Computed values

1. RbTlIn₂Cl₄ in P2/m, no. 10, Cs_Rb defect, on 1 of 4 sublattice sites: r²SCAN (remark: doubtful: the cells may differ in a second way, such as a distortion that only some of them made, so their differences needn't come from the stated change) substitution energy -0.13 eV
2. TaMo3Se6Te2 in P3m1, Sb substituting for Mo (site 2 of 3), 1 in 9: PBEsol (remark: doubtful: it includes the strain energy of another functional's geometry) substitution energy 3.42 eV
3. Ba₂AgAuSb₂ in P-6m2, no. 187, Ge_Sb defect (next to 3 Ag), on 1 of 8 sublattice sites: r2SCAN+SOC substitution energy 1.42 eV
4. B11 TiAg, Sc_Ti defect, on 1 of 16 sublattice sites: PBEsol substitution energy 0.14 eV
5. InAl2C in P63/mmc, Pb substituting for In, 1 in 8: SOGGA (remark: doubtful: it includes the strain energy of another functional's geometry) substitution energy 0.33 eV
6. CuIn₂PSe₂ in I-4m2, no. 119, Zn_Cu defect, on 1 of 5 sublattice sites: vdW-DF-C09 (remark: doubtful: it includes the strain energy of another functional's geometry) substitution energy -0.30 eV
7. pyrite-type PtN₂, Na_Pt defect, on 1 of 8 sublattice sites: PBEsol substitution energy 2.45 eV
8. Ir₃Pt in I4/mmm, no. 139, Cu_Pt defect, on 1 of 8 sublattice sites: HSE06 substitution energy 0.13 eV
9. WMo₂Se₂Te₄ in P3m1, no. 156, S_Te defect (site 2 of 4), on 1 of 28 sublattice sites: PET-OMat-S (machine-learned potential) (remark: doubtful: it includes the strain energy of another functional's geometry) substitution energy -0.97 eV
10. HfSn₃Se₈ in P-1, no. 2, P_Se defect (site 1 of 4), on 1 of 16 sublattice sites: rVV10 substitution energy 1.72 eV
11. HfZrSn₂S₈ in C2/m, no. 12, Br_S defect (next to 1 Hf, 1 Sn and 1 Zr), on 1 of 32 sublattice sites: PBEsol substitution energy -0.93 eV
12. TaPt₂Se₅Te in Cm, no. 8, S_Te defect, on 1 of 6 sublattice sites: SG4 (remark: doubtful: it includes the strain energy of another functional's geometry) substitution energy -0.77 eV
13. anorpiment (As₂S₃), Zn_As defect (site 1 of 4), on 1 of 16 sublattice sites: rVV10 substitution energy 0.33 eV
14. La₈SnBi₄Te₃ in R-3m, no. 166, Mo_Bi defect (site 1 of 2), on 1 of 8 sublattice sites: LDA (remark: doubtful: it includes the strain energy of another functional's geometry) substitution energy 6.26 eV
15. Ta₃WO₆ in R3, no. 146, Hf_Ta defect (site 3 of 3), on 1 of 12 sublattice sites: PBEsol substitution energy -1.79 eV
16. Ba2Pd6CuP in R-3m, Zn substituting for Cu, 1 in 4: r²SCAN substitution energy -0.69 eV
17. Hf3Ta2NbC6 in P3m1, Sc substituting for Hf (site 2 of 3), 1 in 9: PET-OMAD-S (machine-learned potential) substitution energy 0.74 eV
18. PbCdSeTe in R3m, no. 160, S_Te defect, on 1 of 7 sublattice sites: HSE06 (remark: doubtful: it includes the strain energy of another functional's geometry) substitution energy -0.05 eV
19. BaCo2Si2 in I4/mmm, Ga substituting for Si, 1 in 10: PBEsol substitution energy 0.76 eV
20. chalcopyrite CuAlSe2 in I-42d, B substituting for Cu, 1 in 8: MACE-MPA-0 (machine-learned potential) substitution energy 3.33 eV
21. WIrRh2 in Amm2, Mo substituting for W (site 2 of 2), 1 in 8: SCAN+rVV10 (remark: doubtful: it includes the strain energy of another functional's geometry) substitution energy 0.03 eV
22. CaYNi₄Si₄ in Cmmm, no. 65, Pd_Ni defect, on 1 of 12 sublattice sites: PBEsol substitution energy -0.18 eV
23. Mg2La in P63/mmc, Cd substituting for Mg (site 1 of 2), 1 in 24: HSE06 substitution energy -0.43 eV
24. scheelite-type CaMoO4 in I41/a, Cr substituting for Ca, 1 in 4: BLYP (remark: doubtful: it includes the strain energy of another functional's geometry) substitution energy 5.27 eV
25. InGa₃Te₃Se in P3m1, no. 156, Hg_Ga defect (site 1 of 3), on 1 of 12 sublattice sites: optB88-vdW (remark: doubtful: it includes the strain energy of another functional's geometry) substitution energy 0.56 eV
26. CrCoGe in P6₃/mmc, no. 194, Al_Ge defect, on 1 of 12 sublattice sites: HSE06 (remark: doubtful) substitution energy -1.02 eV
27. Sn₂Ge₉Si in P3m1, no. 156, Sb_Sn defect (site 1 of 2), on 1 of 8 sublattice sites: r²SCAN (remark: doubtful) substitution energy 0.43 eV
28. V₈Zn in I4/mmm, no. 139, Mo_V defect (next to 12 V and 2 Zn), on 1 of 24 sublattice sites: MS1 (remark: doubtful: it includes the strain energy of another functional's geometry) substitution energy 0.03 eV
29. Hf2MnCo3 in P63/mmc, Zr substituting for Hf, 1 in 12: SOGGA (remark: not the ground state; doubtful: it includes the strain energy of another functional's geometry) substitution energy 0.23 eV
30. BaY₂O₄ in Fd-3m, no. 227, Rb_Ba defect, on 1 of 8 sublattice sites: r²SCAN substitution energy 4.95 eV
31. Y2Cu3Si in Pmm2, In substituting for Si, 1 in 4: optB86b-vdW (remark: doubtful: it includes the strain energy of another functional's geometry) substitution energy 0.87 eV
32. Sc₂MnPd₉ in P4/mmm, no. 123, Lu_Sc defect, on 1 of 4 sublattice sites: PET-OMat-S (machine-learned potential) substitution energy -0.25 eV